Relaxed structures from a DFT study of N substituting for O at the (110) twin boundary in monoclinic HfO2

They can include metastable forms and reference structures, such as a clean host or a free molecule. Learned potentials proposed many of the starting structures, and made any amorphous part.

A periodic cell (Hf108NO215, charge -1), relaxed in r2SCAN:
324
Lattice="9.7484 7.2311 0 -6.1364 7.2311 0 0 0 32.7046" pbc="T T T"
O -2.257 8.066 0.005
O 3.037 8.068 0.007
O 8.332 8.07 0.003
Hf -3.902 6.667 0.086
Hf 1.393 6.666 0.091
Hf 6.686 6.668 0.084
O 1.19 1.121 0.344
O 0.349 8.352 0.347
O 5.643 8.353 0.346
O -0.104 6.233 1.711
O 5.191 6.235 1.71
O -2.761 6.291 1.741
O 2.533 6.291 1.747
O 7.828 6.294 1.738
O 4.35 13.465 1.709
Hf -0.415 0.769 1.825
Hf -1.257 7.997 1.829
Hf 4.037 7.999 1.83
O 2.345 3.202 1.881
O 1.505 10.433 1.88
O 6.799 10.432 1.88
Hf 3.086 11.798 2.048
O -0.269 2.846 2.052
Hf -1.367 4.565 2.052
Hf 3.925 4.566 2.051
O -1.112 10.076 2.052
O 4.184 10.078 2.056
O 1.188 1.022 3.223
O 0.345 8.254 3.227
O 5.64 8.255 3.226
Hf -3.966 6.504 3.458
Hf 1.329 6.504 3.471
Hf 6.623 6.503 3.455
Hf 1.298 3.032 3.623
O 3.023 7.806 3.65
O 8.319 7.805 3.647
Hf 0.455 10.265 3.616
Hf 5.752 10.266 3.62
O -2.27 7.8 3.652
O -2.55 4.746 3.836
O 2.746 4.746 3.839
O 0.08 4.761 3.792
O 5.375 4.762 3.788
O 1.905 11.988 3.832
O 4.534 11.995 3.792
O 1.722 9.86 5.247
O -0.088 2.562 5.287
O 2.56 2.612 5.257
O -0.927 9.794 5.289
O 4.365 9.803 5.291
O 7.011 9.848 5.264
O 6.713 6.868 5.446
Hf -1.291 4.343 5.53
Hf 4.002 4.33 5.526
O -3.885 6.862 5.45
O 1.425 6.86 5.459
Hf 3.156 11.566 5.519
Hf -2.18 8.115 5.692
Hf 3.109 8.124 5.688
Hf 8.402 8.129 5.681
O -1.254 6.339 5.935
O 4.059 6.342 5.935
O 3.214 13.578 5.934
O 0.427 4.574 6.745
O 5.729 4.586 6.737
O 4.876 11.811 6.756
Hf 1.356 2.793 7.039
Hf 0.511 10.018 7.03
Hf 5.802 10.02 7.037
Hf -4.841 6.586 7.232
Hf 5.755 6.586 7.231
O -2.226 4.023 7.309
O 3.09 3.997 7.304
Hf 0.487 6.586 7.278
O 2.228 11.271 7.3
O 0.079 1.119 7.427
O 4.537 8.346 7.42
O -0.762 8.36 7.435
O 1.896 8.366 7.441
O -3.41 8.297 7.466
O 7.183 8.31 7.467
O -3.589 6.147 8.886
O -0.959 6.113 8.919
O 4.426 6.098 8.916
N 1.744 6.164 8.891
O 7.033 6.161 8.879
O 3.529 13.333 8.922
O 1.374 3.172 9.046
O 0.525 10.443 9.038
O 5.826 10.421 9.047
Hf 3.123 7.825 9.115
Hf -2.147 7.891 9.135
Hf 8.45 7.869 9.126
Hf -2.2 4.44 9.324
Hf 3.056 4.499 9.308
Hf 2.256 11.657 9.318
O -1.271 2.644 9.588
O -2.123 9.88 9.609
O 3.174 9.878 9.591
O 0.382 0.874 10.425
O -0.462 8.119 10.422
O 4.826 8.098 10.435
Hf 0.525 6.337 10.623
Hf -4.8 6.326 10.673
Hf 5.797 6.33 10.666
Hf 0.447 2.896 10.833
Hf -0.416 10.127 10.821
Hf 4.881 10.108 10.825
O -3.117 7.593 10.904
O 7.478 7.607 10.898
O 2.174 7.668 10.925
O -0.765 4.657 11.046
O -3.414 4.607 11.087
O 1.871 4.583 11.121
O 4.523 4.675 11.066
O 1.044 11.844 11.083
O 3.688 11.889 11.062
O 1.694 2.461 12.525
O 0.845 9.73 12.525
O 6.149 9.71 12.513
O -0.932 2.471 12.558
O -1.778 9.704 12.564
O 3.522 9.711 12.572
Hf -2.147 4.199 12.729
Hf 3.144 4.197 12.734
O -4.707 6.641 12.708
O 0.606 6.642 12.72
O 5.888 6.646 12.707
Hf 2.297 11.427 12.736
Hf -3.018 7.958 12.896
Hf 2.268 7.952 12.9
Hf 7.571 7.958 12.895
O -2.026 6.207 13.118
O 3.274 6.209 13.122
O 2.425 13.441 13.118
Hf 0.517 2.663 14.305
O -0.594 4.377 14.31
O 4.699 4.381 14.325
Hf -0.326 9.9 14.306
Hf 4.969 9.898 14.3
O 3.856 11.612 14.322
O -3.207 4.04 14.464
O 2.086 4.038 14.469
Hf -0.424 6.462 14.512
Hf 4.863 6.462 14.524
O 1.243 11.282 14.474
Hf 4.02 13.691 14.527
O -0.747 0.995 14.639
O -4.224 8.164 14.612
O -1.587 8.225 14.637
O 1.068 8.187 14.62
O 3.712 8.227 14.648
O 6.367 8.173 14.607
O -2.04 6.112 16.008
O 3.255 6.113 16.009
O 2.413 13.349 16.011
O 0.568 6.399 16.345
Hf -3.079 7.796 16.264
Hf 2.214 7.8 16.265
Hf 7.505 7.802 16.265
O 1.02 2.752 16.367
Hf -2.642 4.175 16.413
Hf 2.656 4.173 16.414
O -4.728 6.397 16.35
O 5.86 6.404 16.351
O 0.176 9.994 16.371
O 5.472 9.986 16.366
Hf 1.813 11.407 16.418
O -1.591 2.492 16.71
O -2.433 9.721 16.712
O 2.86 9.724 16.715
O -3.78 4.554 18.083
O -1.147 4.616 18.07
O 1.514 4.553 18.082
O 4.148 4.617 18.071
O 0.673 11.79 18.086
O 3.307 11.849 18.072
Hf 0.008 2.853 18.171
O -3.577 7.631 18.233
O 1.717 7.633 18.233
O 7.011 7.635 18.235
Hf -0.834 10.085 18.172
Hf 4.461 10.085 18.17
Hf -5.176 6.285 18.395
Hf 0.118 6.285 18.389
Hf 5.413 6.285 18.395
O -0.116 0.782 18.458
O -0.958 8.013 18.456
O 4.336 8.013 18.457
O -1.601 2.596 19.587
O -2.444 9.827 19.588
O 2.852 9.828 19.588
Hf -2.578 4.348 19.797
Hf 2.716 4.349 19.797
Hf 1.876 11.58 19.799
O 1.015 3.058 20.01
Hf -2.546 7.817 19.964
Hf 2.749 7.817 19.964
Hf 8.044 7.818 19.965
O 0.174 10.289 20.01
O 5.469 10.289 20.01
O -3.999 6.097 20.196
O -1.336 6.081 20.161
O 1.296 6.097 20.194
O 3.959 6.081 20.162
O 6.591 6.098 20.197
O 3.118 13.312 20.162
O -3.815 8.231 21.618
O 1.48 8.231 21.618
O 6.775 8.232 21.619
O -0.323 1.049 21.655
O -1.165 8.28 21.655
O 4.13 8.28 21.655
O -2.666 3.982 21.805
O 2.629 3.983 21.805
O 1.787 11.214 21.806
Hf -5.256 6.514 21.864
Hf 0.039 6.513 21.862
Hf 5.334 6.514 21.864
Hf 0.934 2.725 22.028
Hf 0.093 9.956 22.028
Hf 5.388 9.956 22.028
O -0.013 4.504 22.302
O 5.282 4.504 22.303
O 4.441 11.735 22.303
O -1.681 6.265 23.115
O 3.614 6.265 23.116
O 2.773 13.497 23.116
Hf -2.61 8.053 23.385
Hf 2.684 8.053 23.386
Hf 7.98 8.053 23.386
Hf -1.715 4.26 23.579
Hf 3.58 4.26 23.579
Hf 2.739 11.491 23.58
O -4.331 6.818 23.658
O 0.963 6.818 23.657
O 6.258 6.818 23.658
O -0.501 2.493 23.782
O 2.147 2.538 23.825
O -1.343 9.724 23.782
O 3.952 9.724 23.782
O 1.306 9.769 23.825
O 6.601 9.769 23.825
O -2.987 4.696 25.231
O 2.308 4.695 25.232
O 1.467 11.927 25.232
O -0.338 4.741 25.276
O 4.957 4.741 25.276
O 4.115 11.972 25.276
O -2.644 7.647 25.399
O 2.651 7.647 25.399
O 7.946 7.647 25.399
Hf 0.875 2.974 25.474
Hf 0.034 10.205 25.474
Hf 5.329 10.205 25.474
Hf -4.365 6.412 25.668
Hf 0.93 6.412 25.668
Hf 6.224 6.412 25.668
O 0.842 0.968 25.942
O 0.001 8.2 25.942
O 5.295 8.199 25.942
O -0.825 2.73 26.756
O -1.667 9.961 26.756
O 3.628 9.961 26.756
Hf -1.773 4.51 27.025
Hf 3.522 4.509 27.026
Hf 2.681 11.741 27.025
O 1.828 3.25 27.25
Hf -1.719 7.951 27.19
Hf 3.575 7.951 27.191
Hf 8.87 7.951 27.19
O 0.987 10.481 27.25
O 6.282 10.481 27.249
O -3.161 6.233 27.438
O -0.516 6.186 27.403
O 2.134 6.233 27.439
O 4.779 6.185 27.403
O 7.429 6.233 27.438
O 3.937 13.417 27.403
O 0.496 1.152 28.897
O -2.977 8.367 28.861
O -0.345 8.383 28.897
O 2.318 8.366 28.862
O 4.949 8.382 28.897
O 7.613 8.366 28.86
O -1.855 4.177 29.046
O 3.44 4.178 29.047
O 2.598 11.408 29.046
Hf -4.43 6.648 29.09
Hf 0.865 6.648 29.091
Hf 6.16 6.648 29.089
Hf 1.739 2.886 29.255
Hf 0.897 10.117 29.254
Hf 6.192 10.117 29.254
O 0.762 4.638 29.47
O 6.056 4.637 29.47
O 5.215 11.869 29.469
O -0.723 6.452 30.603
O 4.573 6.452 30.607
O 3.731 13.683 30.605
Hf -1.8 8.179 30.662
Hf 3.494 8.179 30.663
Hf 8.79 8.18 30.661
O -3.399 6.832 30.823
O 1.895 6.833 30.826
O 7.191 6.832 30.823
Hf -0.847 4.38 30.883
Hf 4.448 4.38 30.884
Hf 3.607 11.611 30.883
O 0.308 2.616 30.985
O 2.942 2.678 30.97
O -0.534 9.847 30.986
O 4.761 9.847 30.985
O 2.101 9.909 30.969
O 7.396 9.909 30.968
O 0.753 4.742 32.344
O 6.049 4.741 32.344
O 5.208 11.972 32.343
Hf 1.801 3.059 32.635
Hf 0.96 10.288 32.633
Hf 6.256 10.289 32.633
O -1.855 4.47 32.691
O 3.438 4.473 32.691
O 2.599 11.702 32.69

A periodic cell (Hf108NO215, charge -1), relaxed in r2SCAN:
324
Lattice="9.7484 7.2311 0 -6.1364 7.2311 0 0 0 32.7046" pbc="T T T"
O -1.869 4.491 0.001
O 3.426 4.49 0.001
O -2.251 8.07 0.021
O 3.043 8.07 0.021
O 8.339 8.07 0.021
O 2.585 11.721 0.001
Hf -3.897 6.672 0.101
Hf 1.397 6.672 0.101
Hf 6.692 6.672 0.101
O 1.197 1.127 0.366
O 0.355 8.358 0.367
O 5.65 8.358 0.366
O -0.099 6.247 1.731
O 5.196 6.246 1.73
O 4.354 13.478 1.731
Hf -0.41 0.778 1.838
O -2.757 6.303 1.762
O 2.538 6.302 1.761
O 7.833 6.301 1.761
Hf -1.252 8.009 1.839
Hf 4.043 8.009 1.838
O 2.361 3.202 1.896
O 1.519 10.433 1.897
O 6.815 10.433 1.897
O -0.252 2.86 2.059
Hf -1.36 4.575 2.056
Hf 3.935 4.575 2.055
O -1.094 10.091 2.06
O 4.201 10.091 2.058
Hf 3.093 11.806 2.056
O 1.19 1.033 3.249
O 0.349 8.264 3.249
O 5.643 8.264 3.248
Hf -3.959 6.517 3.474
Hf 1.335 6.516 3.472
Hf 6.63 6.516 3.472
Hf 1.31 3.044 3.631
Hf 0.469 10.275 3.632
Hf 5.763 10.275 3.631
O -2.266 7.822 3.665
O 3.028 7.822 3.663
O 8.324 7.822 3.662
O -2.535 4.759 3.849
O 0.096 4.772 3.805
O 2.761 4.759 3.849
O 5.391 4.772 3.805
O 1.919 11.989 3.849
O 4.549 12.003 3.805
O -0.076 2.584 5.302
O 2.573 2.63 5.275
O -0.918 9.816 5.303
O 4.377 9.814 5.302
O 1.731 9.861 5.276
O 7.027 9.859 5.272
Hf -1.279 4.348 5.531
Hf 4.016 4.348 5.53
O -3.858 6.871 5.469
O 1.437 6.87 5.468
O 6.732 6.869 5.467
Hf 3.174 11.579 5.532
Hf -2.171 8.14 5.699
Hf 3.123 8.139 5.695
Hf 8.419 8.139 5.696
O -1.218 6.361 5.941
O 4.078 6.362 5.94
O 3.236 13.592 5.939
O 0.44 4.597 6.767
O 5.735 4.596 6.768
O 4.894 11.826 6.764
Hf 5.825 10.041 7.049
Hf 1.37 2.81 7.05
Hf 0.529 10.042 7.055
Hf -4.821 6.602 7.248
Hf 0.472 6.605 7.247
Hf 5.77 6.603 7.246
O -2.204 4.043 7.31
O 3.091 4.047 7.311
O 2.249 11.276 7.314
O 0.101 1.137 7.428
O -0.74 8.37 7.429
O 4.555 8.367 7.429
O -3.389 8.326 7.482
O 1.908 8.326 7.479
O 7.202 8.321 7.478
O -0.902 6.123 8.928
O 4.393 6.121 8.925
O -3.544 6.156 8.874
O 1.747 6.171 8.882
O 7.039 6.164 8.887
O 3.548 13.349 8.919
O 5.857 10.441 9.05
O 1.405 3.219 9.051
Hf 3.179 7.889 9.139
Hf 8.473 7.886 9.143
O 0.562 10.446 9.059
Hf -2.124 7.887 9.154
Hf -2.17 4.45 9.335
Hf 3.125 4.453 9.334
Hf 2.284 11.681 9.338
O -1.244 2.66 9.586
O -2.083 9.898 9.597
O 3.215 9.892 9.589
O 0.426 0.9 10.394
O -0.414 8.136 10.405
O 4.883 8.132 10.404
Hf -4.757 6.351 10.688
Hf 0.532 6.352 10.686
Hf 5.827 6.35 10.689
Hf 0.478 2.91 10.847
O -3.081 7.609 10.902
O 2.228 7.613 10.907
O 7.523 7.602 10.912
Hf -0.366 10.141 10.86
Hf 4.934 10.144 10.851
O 3.72 11.9 11.05
O -3.372 4.615 11.088
O 1.92 4.646 11.087
O -0.725 4.673 11.052
O 4.566 4.677 11.059
O 1.076 11.861 11.1
O -0.884 2.45 12.538
O 1.755 2.515 12.476
O 0.898 9.728 12.522
O 6.189 9.718 12.516
O -1.731 9.71 12.568
O 3.559 9.706 12.551
O -4.696 6.633 12.678
O 0.606 6.7 12.695
O 5.893 6.684 12.704
Hf -2.088 4.208 12.764
Hf 3.184 4.209 12.752
Hf 2.359 11.462 12.764
Hf 2.304 7.983 12.916
Hf 7.592 7.981 12.925
Hf -3.018 7.972 12.96
O -2.012 6.214 13.132
O 3.279 6.228 13.136
O 2.443 13.467 13.142
O -0.502 4.408 14.21
O 3.943 11.645 14.246
Hf 0.592 2.612 14.307
O 4.779 4.415 14.255
Hf -0.295 9.905 14.31
Hf 4.995 9.917 14.312
O -3.125 3.985 14.492
O 2.157 4.029 14.481
Hf -0.403 6.451 14.532
Hf 4.88 6.481 14.542
O 1.317 11.252 14.493
N -4.24 8.163 14.645
O 1.101 8.179 14.634
O 6.364 8.168 14.638
Hf 4.072 13.757 14.56
O -0.789 1.032 14.67
O -1.539 8.237 14.661
O 3.72 8.252 14.657
O -1.983 6.089 15.993
O 3.29 6.119 16.02
O 2.462 13.365 16.052
Hf -3.055 7.791 16.245
Hf 2.234 7.801 16.291
Hf 7.519 7.809 16.293
O 0.93 2.883 16.377
Hf 2.612 4.196 16.45
O -4.649 6.246 16.372
O 0.61 6.378 16.36
O 5.898 6.369 16.36
O 0.134 10.039 16.373
O 5.407 10.037 16.373
Hf -2.694 4.214 16.464
Hf 1.789 11.437 16.458
O -2.479 9.745 16.738
O 2.816 9.741 16.745
O -1.662 2.516 16.768
O -1.183 4.634 18.11
O 1.487 4.576 18.137
O 4.119 4.628 18.101
O 0.643 11.793 18.123
O 3.275 11.848 18.111
Hf -0.032 2.869 18.189
O -3.815 4.53 18.155
O -3.625 7.657 18.237
Hf -0.868 10.092 18.183
Hf 4.432 10.089 18.198
O 1.681 7.655 18.253
O 6.968 7.654 18.258
O -0.164 0.781 18.428
Hf -5.191 6.291 18.384
Hf 0.099 6.293 18.405
Hf 5.391 6.29 18.407
O 4.289 8.007 18.439
O -0.996 8.015 18.453
O -1.614 2.603 19.633
O -2.461 9.836 19.616
O 2.835 9.831 19.624
Hf -2.601 4.35 19.837
Hf 2.695 4.354 19.825
Hf 1.852 11.584 19.826
O 0.998 3.05 20.03
Hf -2.583 7.822 19.962
Hf 2.719 7.822 19.983
Hf 8.017 7.822 19.979
O 0.153 10.283 20.029
O 5.451 10.262 20.044
O -4.028 6.107 20.207
O -1.365 6.096 20.188
O 1.267 6.114 20.217
O 3.934 6.095 20.184
O 6.562 6.105 20.214
O 3.088 13.326 20.184
O -3.839 8.234 21.636
O 1.455 8.238 21.642
O 6.753 8.231 21.644
O -0.348 1.052 21.679
O -1.193 8.285 21.678
O 4.103 8.28 21.683
O -2.702 3.996 21.842
O 2.597 3.996 21.833
O 1.756 11.225 21.832
Hf -5.281 6.518 21.875
Hf 0.009 6.522 21.881
Hf 5.31 6.518 21.884
Hf 0.91 2.728 22.044
Hf 0.067 9.958 22.044
Hf 5.362 9.955 22.054
O -0.044 4.507 22.315
O 5.253 4.507 22.318
O 4.41 11.736 22.317
O -1.699 6.271 23.146
O 3.596 6.27 23.145
O 2.755 13.501 23.142
Hf -2.632 8.058 23.397
Hf 2.663 8.057 23.403
Hf 7.961 8.056 23.403
Hf -1.734 4.264 23.602
Hf 3.559 4.263 23.598
Hf 2.718 11.495 23.597
O -4.35 6.818 23.675
O 0.945 6.818 23.678
O 6.241 6.818 23.68
O -0.521 2.499 23.807
O 2.127 2.541 23.846
O -1.364 9.73 23.806
O 3.931 9.729 23.809
O 1.285 9.773 23.847
O 6.582 9.769 23.852
O -3.004 4.7 25.255
O -0.355 4.745 25.3
O 2.29 4.699 25.254
O 4.939 4.745 25.3
O 1.449 11.931 25.254
O 4.098 11.976 25.299
O -2.663 7.654 25.418
O 2.633 7.653 25.421
O 7.929 7.651 25.421
Hf 0.858 2.979 25.492
Hf 0.016 10.21 25.491
Hf 5.312 10.21 25.494
Hf -4.381 6.418 25.683
Hf 0.914 6.417 25.686
Hf 6.209 6.416 25.687
O 0.825 0.973 25.964
O -0.016 8.204 25.964
O 5.279 8.204 25.966
O -0.84 2.735 26.779
O -1.682 9.966 26.78
O 3.614 9.966 26.781
Hf -1.787 4.515 27.043
Hf 3.508 4.515 27.042
Hf 2.667 11.746 27.041
Hf -1.736 7.956 27.203
Hf 3.56 7.956 27.206
Hf 8.855 7.956 27.205
O 1.814 3.254 27.271
O 0.973 10.486 27.27
O 6.268 10.486 27.272
O -0.53 6.191 27.427
O 4.765 6.19 27.427
O 3.924 13.422 27.426
O -3.175 6.238 27.458
O 2.12 6.237 27.459
O 7.415 6.237 27.46
O 0.483 1.159 28.92
O -2.991 8.373 28.879
O -0.359 8.39 28.919
O 2.304 8.373 28.88
O 4.936 8.39 28.92
O 7.599 8.374 28.88
O -1.865 4.183 29.068
O 3.429 4.183 29.067
Hf -4.441 6.655 29.105
Hf 0.853 6.655 29.105
Hf 6.148 6.655 29.106
O 2.588 11.414 29.067
Hf 1.73 2.891 29.272
Hf 0.888 10.122 29.272
Hf 6.183 10.122 29.273
O 0.752 4.644 29.492
O 6.047 4.644 29.492
O 5.206 11.875 29.492
O -0.729 6.459 30.624
O 4.566 6.459 30.625
O 3.724 13.69 30.623
Hf -1.807 8.187 30.672
Hf 3.488 8.187 30.673
Hf 8.784 8.187 30.673
O -3.404 6.837 30.84
O 1.891 6.837 30.84
O 7.186 6.837 30.84
Hf -0.856 4.388 30.898
Hf 4.439 4.388 30.897
Hf 3.597 11.619 30.897
O 0.299 2.624 31.009
O 2.934 2.684 30.991
O -0.542 9.855 31.009
O 2.093 9.915 30.991
O 4.753 9.855 31.009
O 7.388 9.915 30.992
O 0.742 4.749 32.37
O 6.037 4.749 32.37
O 5.196 11.98 32.37
Hf 1.793 3.067 32.652
Hf 0.952 10.298 32.652
Hf 6.246 10.299 32.652

A periodic cell (Hf108NO215, charge -1), relaxed in r2SCAN:
324
Lattice="9.7484 7.2311 0 -6.1364 7.2311 0 0 0 32.7046" pbc="T T T"
O -1.823 4.439 0.049
O 3.472 4.438 0.049
O 2.63 11.67 0.048
Hf -3.941 6.685 0.121
Hf 1.353 6.686 0.119
Hf 6.649 6.685 0.12
O -2.313 8.117 0.069
O 2.982 8.117 0.068
O 8.277 8.117 0.069
O 1.14 1.135 0.396
O 0.298 8.366 0.395
O 5.593 8.366 0.394
O -0.139 6.233 1.757
O 5.156 6.233 1.756
O -2.799 6.297 1.776
O 2.495 6.297 1.775
O 7.791 6.297 1.775
O 4.314 13.465 1.757
Hf -0.455 0.769 1.881
O 2.279 3.231 1.933
Hf -1.297 8 1.881
Hf 3.999 8 1.88
O 1.439 10.462 1.931
O 6.734 10.461 1.931
Hf -1.406 4.568 2.111
Hf 3.889 4.569 2.11
Hf 3.048 11.8 2.109
O -0.341 2.835 2.165
O -1.183 10.066 2.163
O 4.113 10.066 2.163
O 1.159 1.025 3.272
O 0.317 8.257 3.271
O 5.612 8.257 3.271
Hf -4.005 6.501 3.504
Hf 1.289 6.5 3.502
Hf 6.585 6.501 3.503
Hf 1.248 3.035 3.678
O -2.303 7.785 3.709
O 2.993 7.784 3.707
O 8.288 7.784 3.709
Hf 0.407 10.267 3.671
Hf 5.703 10.267 3.672
O -2.596 4.754 3.897
O 0.036 4.774 3.854
O 2.699 4.755 3.898
O 5.331 4.774 3.852
O 1.857 11.987 3.895
O 4.49 12.005 3.852
O -0.136 2.568 5.348
O 2.515 2.616 5.319
O -0.976 9.8 5.346
O 1.674 9.849 5.312
O 4.319 9.798 5.345
O 6.969 9.846 5.315
O -3.933 6.869 5.502
O 1.363 6.87 5.5
O 6.657 6.869 5.501
Hf -1.341 4.332 5.578
Hf 3.952 4.334 5.577
Hf 3.113 11.566 5.574
Hf -2.237 8.125 5.74
Hf 3.061 8.126 5.736
Hf 8.356 8.124 5.74
O -1.294 6.342 5.999
O 4.002 6.344 6.001
O 3.161 13.574 5.999
O 0.38 4.583 6.808
O 5.675 4.584 6.806
O 4.835 11.813 6.804
Hf 1.308 2.795 7.109
Hf 0.465 10.025 7.091
Hf 5.761 10.025 7.094
Hf -4.886 6.587 7.29
Hf 0.408 6.59 7.282
Hf 5.704 6.589 7.287
O -2.266 4.022 7.36
O 3.029 4.027 7.359
O 2.187 11.258 7.356
O 0.034 1.122 7.479
O -3.454 8.305 7.524
O 1.841 8.315 7.517
O 7.134 8.305 7.521
O -0.807 8.354 7.475
O 4.488 8.355 7.478
O -3.62 6.143 8.926
O 6.966 6.148 8.935
O 1.678 6.16 8.917
O -0.969 6.1 8.971
O 4.322 6.109 8.972
O 3.48 13.33 8.968
O 1.34 3.193 9.109
O 0.49 10.432 9.095
O 5.78 10.424 9.099
Hf -2.187 7.865 9.187
Hf 3.104 7.871 9.178
Hf 8.404 7.879 9.19
Hf -2.236 4.422 9.385
Hf 3.054 4.432 9.383
Hf 2.21 11.667 9.375
O -1.327 2.639 9.641
O -2.153 9.872 9.642
O 3.14 9.879 9.637
O 0.341 0.873 10.463
O -0.495 8.117 10.462
O 4.788 8.109 10.481
Hf -4.84 6.331 10.735
Hf 0.453 6.325 10.724
Hf 5.741 6.326 10.736
Hf 0.427 2.894 10.945
O -3.142 7.573 10.945
O 2.133 7.615 10.94
Hf -0.44 10.127 10.898
Hf 4.849 10.127 10.898
O 7.426 7.597 10.951
O -3.457 4.598 11.134
O -0.809 4.663 11.116
O 1.849 4.667 11.113
O 4.484 4.653 11.102
O 1 11.842 11.136
O 3.64 11.887 11.109
O -1.015 2.488 12.608
N 1.678 2.501 12.589
O -1.761 9.728 12.623
O 0.823 9.732 12.576
O 3.476 9.719 12.618
O 6.084 9.72 12.585
O 0.544 6.64 12.745
Hf -2.209 4.221 12.809
Hf 3.052 4.154 12.802
O -4.751 6.609 12.754
O 5.84 6.613 12.762
Hf 2.247 11.43 12.802
Hf 2.241 7.942 12.941
Hf -3.099 8.02 12.938
Hf 7.535 7.958 12.949
O -2.07 6.218 13.167
O 3.223 6.206 13.171
O 2.392 13.437 13.16
Hf 0.511 2.668 14.332
O -0.703 4.365 14.436
Hf -0.363 9.894 14.377
Hf 4.927 9.893 14.383
O -3.307 4.085 14.525
O 4.572 4.34 14.505
O 1.145 11.329 14.519
O 3.749 11.582 14.462
O 1.969 4.159 14.555
Hf 4.798 6.449 14.59
Hf -0.497 6.462 14.572
O 1.021 8.173 14.622
O 6.315 8.166 14.63
Hf 3.975 13.698 14.594
O -0.792 0.993 14.665
O -4.286 8.122 14.659
O -1.646 8.239 14.68
O 3.662 8.224 14.676
O -2.1 6.139 16.055
O 3.2 6.157 16.081
O 2.357 13.374 16.054
Hf -3.133 7.834 16.309
Hf 2.152 7.839 16.303
Hf 7.461 7.838 16.296
O 1.131 2.669 16.443
Hf -2.595 4.172 16.436
Hf 2.713 4.167 16.431
O -4.79 6.433 16.427
O 0.489 6.484 16.415
O 5.804 6.457 16.411
O 0.263 9.917 16.434
O 5.55 9.916 16.434
Hf 1.858 11.404 16.434
O -1.528 2.492 16.749
O 2.924 9.726 16.746
O -2.361 9.714 16.764
O -3.743 4.555 18.106
O -1.111 4.628 18.105
O 1.553 4.574 18.096
O 4.188 4.627 18.116
O 0.71 11.794 18.1
O 3.337 11.859 18.111
Hf 0.057 2.86 18.201
Hf -0.793 10.089 18.219
Hf 4.5 10.092 18.221
O -3.529 7.617 18.291
O 1.762 7.631 18.287
O 7.063 7.623 18.28
Hf -5.149 6.29 18.461
Hf 0.146 6.293 18.453
Hf 5.44 6.295 18.452
O -0.054 0.802 18.566
O -0.897 8.035 18.577
O 4.399 8.037 18.57
O -1.576 2.606 19.623
O -2.42 9.838 19.63
O 2.875 9.839 19.627
Hf -2.543 4.359 19.834
Hf 2.748 4.364 19.829
Hf 1.905 11.595 19.834
Hf -2.506 7.828 20.016
Hf 2.787 7.829 20.015
Hf 8.084 7.832 20.01
O 1.04 3.093 20.055
O 0.198 10.324 20.063
O 5.492 10.321 20.063
O -1.299 6.079 20.22
O 3.994 6.084 20.219
O 6.629 6.102 20.25
O 3.153 13.313 20.221
O -3.958 6.096 20.259
O 1.337 6.103 20.254
O -0.29 1.064 21.71
O -3.784 8.245 21.67
O 1.512 8.246 21.67
O 6.807 8.244 21.668
O -1.131 8.294 21.713
O 4.163 8.296 21.712
O -2.62 3.982 21.849
O 2.673 3.987 21.847
O 1.832 11.218 21.85
Hf -5.221 6.527 21.913
Hf 0.074 6.527 21.912
Hf 5.368 6.528 21.91
Hf 0.97 2.742 22.069
Hf 0.128 9.972 22.075
Hf 5.423 9.971 22.075
O 0.03 4.52 22.369
O 5.324 4.521 22.369
O 4.484 11.751 22.371
O -1.651 6.279 23.167
O 3.644 6.28 23.167
O 2.804 13.511 23.168
Hf -2.578 8.068 23.434
Hf 2.717 8.068 23.434
Hf 8.012 8.068 23.433
Hf -1.684 4.274 23.625
Hf 3.61 4.275 23.623
Hf 2.77 11.506 23.625
O -4.3 6.835 23.712
O 0.995 6.835 23.711
O 6.29 6.835 23.71
O -0.471 2.508 23.838
O -1.313 9.739 23.839
O 3.982 9.739 23.84
O 2.178 2.554 23.875
O 1.337 9.785 23.878
O 6.632 9.784 23.878
O -2.956 4.71 25.285
O 2.339 4.71 25.284
O -0.308 4.755 25.333
O 4.986 4.755 25.333
O 1.497 11.942 25.285
O 4.145 11.986 25.334
Hf 0.905 2.99 25.518
O -2.614 7.664 25.453
O 2.681 7.663 25.453
O 7.976 7.663 25.452
Hf 0.063 10.221 25.52
Hf 5.358 10.221 25.52
Hf -4.336 6.429 25.717
Hf 0.959 6.429 25.717
Hf 6.254 6.429 25.716
O 0.87 0.983 25.996
O 0.028 8.214 25.996
O 5.323 8.214 25.997
O -0.787 2.748 26.823
O -1.629 9.979 26.825
O 3.666 9.979 26.825
Hf -1.742 4.525 27.074
Hf 3.552 4.525 27.074
Hf 2.711 11.756 27.074
Hf -1.691 7.966 27.241
Hf 3.604 7.966 27.241
Hf 8.899 7.966 27.241
O 1.866 3.255 27.296
O 1.025 10.487 27.297
O 6.32 10.486 27.297
O -3.136 6.248 27.491
O -0.49 6.202 27.46
O 2.159 6.248 27.491
O 4.805 6.201 27.46
O 7.454 6.248 27.491
O 3.964 13.433 27.46
O -2.947 8.372 28.922
O 2.348 8.372 28.921
O 7.643 8.373 28.921
O 0.524 1.155 28.96
O -0.318 8.385 28.96
O 4.977 8.386 28.96
O -1.843 4.211 29.103
O 3.452 4.211 29.103
Hf -4.399 6.66 29.141
Hf 0.896 6.659 29.14
Hf 6.191 6.659 29.14
O 2.61 11.443 29.103
Hf 1.759 2.903 29.295
Hf 0.917 10.134 29.295
Hf 6.212 10.134 29.295
O 0.77 4.649 29.514
O 6.065 4.649 29.514
O 5.223 11.88 29.514
O -0.67 6.477 30.716
O 4.625 6.476 30.715
Hf -1.782 8.19 30.724
Hf 3.513 8.19 30.723
Hf 8.808 8.19 30.724
O 3.783 13.708 30.715
Hf -0.828 4.392 30.936
Hf 4.467 4.392 30.936
O -3.355 6.817 30.875
O 1.941 6.817 30.875
O 7.235 6.817 30.875
Hf 3.625 11.624 30.935
O 0.324 2.631 31.032
O 2.961 2.688 31.002
O -0.518 9.862 31.032
O 2.119 9.919 31.001
O 4.777 9.862 31.032
O 7.414 9.919 31.001
O 0.782 4.739 32.394
O 6.077 4.739 32.393
O 5.235 11.971 32.394
Hf 1.82 3.051 32.669
Hf 0.978 10.282 32.667
Hf 6.273 10.282 32.668
